Simulation summary

hexagonal La2O3 (space group P-3m1), vacancy of O, on the O site with 6 La neighbours at a mean 2.73 Å, net spin 0 μB at charge 0 and 1 μB at charge -1 by DD-r²SCAN (remark: one charge is never the lowest (negative U)) → total mass-weighted distortion ΔQ (0/-1) 2.68 amu^½ Å, largest single-atom relaxation between charge states 0 and -1 0.11 angstrom
Si(111), with one H on each top Si atom, surface Si atom (bonded to 3 Si, and to Si of the adsorbate; 0.1 Å above the adsorbate-free surface's top heavy atom) beside the adsorbed product of the step Si-H* + SiMe3(NMe2) → Si-SiMe3* + HNMe2, coverage 0.87 per nm² by r²SCAN ΔSCF on r²SCAN+rVV10 geometries (remark: its lab check passed, but had no case like this; the product may have lower forms) → BE(Si 2p3/2) relative to E_vac of the surface prior to adsorption (single-line experimental calibration) 103.90 eV, Si 2p3/2 core-level shift with respect to the substrate line -0.09 eV, Si 2p3/2 CLS in the initial-state approximation, relative to the substrate peak -0.18 eV, screening component of the substrate-referenced silicon 2p3/2 binding-energy shift 0.09 eV
gas-phase reaction RhI2 → RhI + I by a collision-limit estimate on CCSD(T)//PBE0-D3(BJ) (remark: not checked against measurements; a ground state's spin is unsure; spin-orbit coupling is treated only roughly; a large T1 diagnostic; the program warned about an electronic state) → common logarithm of an upper bound on the high-pressure-limit rate constant in s⁻¹ at 200 °C -3.9, common logarithm of an upper bound on the high-pressure-limit rate constant in s⁻¹ at 300 °C -0.4, common logarithm of an upper bound on the high-pressure-limit rate constant in s⁻¹ at 400 °C 2.1
the gas-phase protolysis Al(CH3)3 + HI → Al(CH3)2I + CH4 by ωB97X-D3(BJ) → 298 K reaction entropy at 1 bar -5.3 J/(mol K), change in zero-point energy on reaction 14.3 kJ/mol